First-principles data

Task: estimate the DFT-LDA result for Bi(Zn) (site 2 of 6) in rhombohedral CdZn6S7 (R3m) (1-in-18 replacement) (remark: doubtful: it includes the strain energy of another functional's geometry).
Answer: substitution energy E_sub 3.09 eV

Task: estimate the PET-OMAD-S (machine-learned potential) result for Hf(Ti) in tetragonal TiVRu (I4mm) (1-in-9 replacement).
Answer: substitution energy E_sub 0.54 eV

Task: estimate the PET-MAD-S 1.6 (machine-learned potential) result for Pb substituting for In (site 3 of 3) in Ba2Mg3In4Al (P-4m2) (1 in 16).
Answer: substitution energy E_sub -0.17 eV

Task: estimate the r2SCAN+rVV10 result for Pb(Bi) in hexagonal YbAgBi (P6_3mc) (1-in-12 replacement).
Answer: substitution energy E_sub 0.13 eV

Q: What does TM give for Co substituting for Cu in La2Cu2O5 (Pbam) (1 in 8) (remark: doubtful: it includes the strain energy of another functional's geometry)?
A: The substitution energy E_sub is -0.67 eV.

Task: estimate the optB88-vdW result for Pt(Ni) in cubic Cr3Ni (Pm-3n) (1-in-8 replacement) (remark: doubtful: it includes the strain energy of another functional's geometry).
Answer: substitution energy E_sub -0.30 eV

Q: What does SevenNet-l3i5 (machine-learned potential) give for Se(S) (site 2 of 3) in triclinic V2S3 (P-1) (1-in-18 replacement) (remark: doubtful)?
A: The substitution energy E_sub is 0.48 eV.

Task: estimate the r2SCAN+D4 result for Te substituting for As in Ga6P4AsSb (Pm) (1 in 4) (remark: doubtful).
Answer: substitution energy E_sub 1.35 eV

Q: What does GGA-PBEsol give for W(Zr) in tetragonal ZrPd7As2 (I4/mmm) (1-in-5 replacement)?
A: The substitution energy E_sub is 3.79 eV.

Q: What does TM give for Na(Mo) in β-MoB2 (R-3m) (1-in-8 replacement) (remark: doubtful: it includes the strain energy of another functional's geometry)?
A: The substitution energy E_sub is 3.83 eV.

Task: estimate the r2SCAN+SOC result for Sc(Sr) (site 1 of 2) in rhombohedral BaSr2Cu (R3m) (1-in-14 replacement) (remark: doubtful: it includes the strain energy of another functional's geometry).
Answer: substitution energy E_sub 0.71 eV

Task: estimate the r2SCAN+rVV10 result for Ga(Al) in tetragonal NbCo3Al2 (P4/mmm) (1-in-8 replacement).
Answer: substitution energy E_sub 0.58 eV

Task: estimate the GGA-PBEsol result for V substituting for Zr in ZrRuNiIn (F-43m) (1 in 8).
Answer: substitution energy E_sub 1.41 eV

Task: estimate the r²SCAN result for Cl substituting for S (site 1 of 2) in HgZnS2 (Pna21) (1 in 16).
Answer: substitution energy E_sub 0.43 eV

Task: estimate the r²SCAN result for Y(Sc) in triclinic BaScTe3 (P-1) (1-in-6 replacement) (remark: doubtful: it includes the strain energy of another functional's geometry).
Answer: substitution energy E_sub -0.68 eV

Task: estimate the HSE result for Pt(Pd) (next to 4 Cr and 8 Pd) in tetragonal CrPd6Ga (P4/mmm) (1-in-24 replacement) (remark: doubtful: the cell isn't fully relaxed).
Answer: substitution energy E_sub -0.39 eV